{"compound": "a-SiO2 slab with a surface OH concentration of 4.1 per nm²", "system": "reaction O-H* + O-Al(OMe)2* → (O)2Al(OMe)* + MeOH (later ligand exchange; following O-H* + Al(OMe)3 → O-Al(OMe)2* + MeOH; the grafted Al is bonded to one O and one OH of the surface), slab area 1.45 nm² per cell", "method": "r2SCAN+rVV10", "remark": "one patch of a glass that a learned potential made", "calculated E_LUMO − E_HOMO of the thin slab before the step (surface states counted) [eV]": 4.72, "calculated energy gap of the thin slab including surface states at the reaction's saddle point [eV]": 4.83, "calculated thin-slab E_g including surface states after reaction and desorption of any gaseous byproduct [eV]": 5.44}